r2SCAN+rVV10 run on C6H15Cu6NS5 [P-1] finished: electron DOS mass m_de = 1.1 mₑ, effective density of states in the conduction band at 300 K = 2.9e+19 per cm³, energy of the next conduction band above the lowest one = 0.90 eV, valence-band hole effective mass = 3.5 mₑ, effective hole mass for density of states calculations = 4.9 mₑ, N_V (300 K) = 2.7e+20 per cm³
DFT-r2SCAN run on Ba3ZnSb2O9 [P-3m1] finished: electron DOS mass m_de = 0.20 mₑ, effective density of states in the conduction band at 300 K = 2.3e+18 per cm³, energy of the next conduction band above the lowest one = 4.53 eV, valence-band hole effective mass = 2.2 mₑ, effective hole mass for density of states calculations = 7.6 mₑ, N_V (300 K) = 5.3e+20 per cm³
r2SCAN+rVV10 run on C22H40N6NiO2 [P-1] finished: electron DOS mass m_de = 13 mₑ, effective density of states in the conduction band at 300 K = 1.2e+21 per cm³, separation between the lowest conduction band and the next one of the same spin = 0.23 eV, exchange splitting between the conduction band minima of the two spin channels = 0.52 eV, effective hole mass for density of states calculations = 11 mₑ, N_V (300 K) = 8.8e+20 per cm³
r2SCAN+U run on Sr2CrMoO6 (strontium chromium molybdenum oxide) [C2/m] finished: electron DOS mass m_de = 3.9 mₑ, effective density of states in the conduction band at 300 K = 1.9e+20 per cm³, separation between the lowest conduction band and the next one of the same spin = 0.00 eV, valence-band hole effective mass = 1.7 mₑ, effective hole mass for density of states calculations = 3.2 mₑ, N_V (300 K) = 1.4e+20 per cm³
DFT-r2SCAN run on Sr2Si5N8 [Pmn21] finished: electron DOS mass m_de = 2.0 mₑ, effective density of states in the conduction band at 300 K = 6.9e+19 per cm³, energy of the next conduction band above the lowest one = 0.00 eV, valence-band hole effective mass = 1.8 mₑ, effective hole mass for density of states calculations = 3.0 mₑ, N_V (300 K) = 1.3e+20 per cm³
r2SCAN+U run on K4UNb3O12 (potassium uranium niobium oxide) [Im-3m] finished: electron DOS mass m_de = 2.7 mₑ, effective density of states in the conduction band at 300 K = 1.1e+20 per cm³, separation between the lowest conduction band and the next one of the same spin = 0.00 eV, effective hole mass for density of states calculations = 20 mₑ, N_V (300 K) = 2.2e+21 per cm³, ΔE to next VB (same spin) = 0.87 eV
r2SCAN+U+rVV10 run on MnNpCl5 (manganese neptunium chloride) [C2/c] finished: electron DOS mass m_de = 19 mₑ, effective density of states in the conduction band at 300 K = 2.1e+21 per cm³, separation between the lowest conduction band and the next one of the same spin = 0.00 eV, exchange splitting between the conduction band minima of the two spin channels = 0.80 eV, valence-band hole effective mass = 4.4 mₑ, effective hole mass for density of states calculations = 6.6 mₑ
DFT-r2SCAN run on Ac2TiP2N6 [R-3m] finished: electron DOS mass m_de = 1.4 mₑ, effective density of states in the conduction band at 300 K = 4.3e+19 per cm³, energy of the next conduction band above the lowest one = 0.07 eV, valence-band hole effective mass = 0.68 mₑ, effective hole mass for density of states calculations = 0.75 mₑ, N_V (300 K) = 1.6e+19 per cm³
r2SCAN+rVV10 run on Ba3CaSe4 [P4/mmm] finished: electron DOS mass m_de = 0.68 mₑ, effective density of states in the conduction band at 300 K = 1.4e+19 per cm³, energy of the next conduction band above the lowest one = 0.00 eV, valence-band hole effective mass = 0.83 mₑ, effective hole mass for density of states calculations = 2.3 mₑ, N_V (300 K) = 9e+19 per cm³
DFT-r2SCAN run on AgMg2F5 (silver magnesium fluoride) [Cmcm] finished: electron DOS mass m_de = 0.58 mₑ, effective density of states in the conduction band at 300 K = 1.1e+19 per cm³, energy of the next conduction band above the lowest one = 1.11 eV, valence-band hole effective mass = 4.3 mₑ, effective hole mass for density of states calculations = 9.4 mₑ, N_V (300 K) = 7.3e+20 per cm³
DFT-r2SCAN run on CaH2Br2 [P-1] finished: electron DOS mass m_de = 3.4 mₑ, effective density of states in the conduction band at 300 K = 1.6e+20 per cm³, energy of the next conduction band above the lowest one = 0.04 eV, valence-band hole effective mass = 2.3 mₑ, effective hole mass for density of states calculations = 5.5 mₑ, N_V (300 K) = 3.2e+20 per cm³
DFT-r2SCAN run on K3BeH5 (potassium beryllium hydride) [I4/mcm] finished: electron DOS mass m_de = 2.3 mₑ, effective density of states in the conduction band at 300 K = 8.7e+19 per cm³, energy of the next conduction band above the lowest one = 0.00 eV, valence-band hole effective mass = 1.7 mₑ, effective hole mass for density of states calculations = 1.6 mₑ, N_V (300 K) = 5.3e+19 per cm³